DFT results

| compound | symmetry | case | method | result |
|---|---|---|---|---|
| Sc0.233Ca0.767S | Fm-3m, No. 225 | random alloy | r²SCAN | mean Sc–S NN distance 2.70 Å; mean Ca–S NN distance 2.81 Å |
| Zn0.491Cd0.509S | F-43m | random alloy | r²SCAN | mean Zn–S NN distance 2.36 Å; mean Cd–S NN distance 2.53 Å |
| Hf(S0.872O0.128)2 | P-3m1, No. 164 | random alloy | r2SCAN+rVV10 | mean Hf–S NN distance 2.54 Å; mean Hf–O NN distance 2.10 Å |
| YNiSb0.257Bi0.743 | F-43m, No. 216 | random alloy | r²SCAN | mean Ni–Sb NN distance 2.73 Å; mean Ni–Bi NN distance 2.80 Å |
| Mo0.85Zr0.15S2 | R3m | random alloy | r2SCAN+rVV10 | mean Mo–S NN distance 2.41 Å; mean Zr–S NN distance 2.53 Å |
| Cu0.333Ag2.667AsS4 | Pmn21, No. 31 | random alloy | r²SCAN | mean Cu–S NN distance 2.31 Å; mean Ag–S NN distance 2.55 Å |
| Hf0.762W0.238Se2 | P-3m1, No. 164 | random alloy | r2SCAN+rVV10 | mean Hf–Se NN distance 2.66 Å; mean W–Se NN distance 2.61 Å |
| MgW0.1Mo0.9O4 | P2/c, No. 13 | random alloy | r²SCAN | mean W–O NN distance 1.84 Å; mean Mo–O NN distance 1.83 Å |
| Ti0.25Zn0.75NiSb | F-43m, No. 216 | random alloy | r²SCAN | mean Ti–Ni NN distance 2.52 Å; mean Zn–Ni NN distance 2.56 Å |
| CuSc0.633Ga0.367O2 | R-3m, No. 166 | random alloy | r²SCAN | mean Sc–O NN distance 2.11 Å; mean Ga–O NN distance 2.01 Å |
| SrZr0.375Hf0.625O3 | Pnma | random alloy | r²SCAN | mean Zr–O NN distance 2.10 Å; mean Hf–O NN distance 2.08 Å |
| Cd0.375Mg0.625GeAs2 | I-42d, No. 122 | random alloy | r2SCAN+rVV10 | mean Cd–As NN distance 2.64 Å; mean Mg–As NN distance 2.60 Å |